Computed values

r2SCAN run on V_O+2H near the interface of a-SiO2 on a-InGaZnO4 (model 2), in the amorphous InGaZnO4, 2.3 Å away from interface 1 (remark: one site in one model; the defect moves or rebonds away from this site; an unsure charge correction; a lower structure may be missing; the passivant doesn't stay bonded at the defect; its depth differs with its charge; not checked against measurements) finished: binding energy (positive if bound) relative to 2 separate atoms of interstitial H 5.0 Å into the amorphous InGaZnO4 (Fermi level at the VBM of amorphous InGaZnO4) = 0.55 eV, binding energy (positive if bound) relative to 2 separate atoms of interstitial H 5.0 Å into the amorphous InGaZnO4 (Fermi level at mid-gap of amorphous InGaZnO4) = 0.55 eV, binding energy (positive if bound) relative to 2 separate atoms of interstitial H 5.0 Å into the amorphous InGaZnO4 (Fermi level at the CBM of amorphous InGaZnO4) = 0.55 eV